Ge7C (P3m1), neutral v_Ge center (site 2 of 7), 32-atom cell, Ge-rich by PBEsol -> energy of formation 1.6 eV
ordered Hf0.5Zr0.5SeS, sheet by LAK -> E_vac − E_VBM 6.1 eV
Al2In2Sb3N (Cmm2) by rev-vdW-DF2 -> E_mix (ref. In4Sb3N and Al4Sb3N, both P-43m) -20.24 meV atom⁻¹
akimotoite (MgSiO3) (R-3), (10-11) surface, 7.8 Å film by PBE -> calculated band gap 3.3 eV [lab value: bulk MgSiO3 (enstatite, Pbca): band gap 8.8 eV (300 K, normal-incidence specular reflectance)]
MoRu (P-6m2), under +1.2% of biaxial strain in the (0001) plane by PBEsol -> density of states within about 0.4 eV of the Fermi energy 0.971 states/eV per atom
rock-salt RbCl (Fm-3m), (001) surface, 16.7 Å film by r²SCAN -> mean distance to the closest neighbouring atom 3.286 Å, film thickness (nucleus to nucleus) 13.19 Å, minimum nearest-neighbour distance 3.275 Å
IrO2 (P4_2/mnm), (001) face, 9.5 Å film by PBEsol -> surface energy 2.7 J/m²
ordered InSb0.75P0.25 (P-43m) by r²SCAN -> lattice parameter along the a axis 6.392 Å
ordered YSc0.5Al0.5N2 (R3m) by PBE -> lattice parameter along the a axis 3.281 Å, unit-cell parameter c 31.81 Å, density 5.136 g cm⁻³, mean distance to the closest neighbouring atom 2.290 Å, minimum nearest-neighbour distance 2.194 Å
MgPbO2 (P4/nmm), (100) face, 8.0 Å film by LAK -> conduction band minimum below the vacuum level 2.9 eV
ordered Hf0.5Ti0.5N (P4/mmm) by PBE -> volume per atom 11 Å^3/atom
Al4GeO8 (C2/m), neutral Al vacancy (4-fold site), 26-atom cell, from the pure elements by PBEsol -> energy of formation 12.2 eV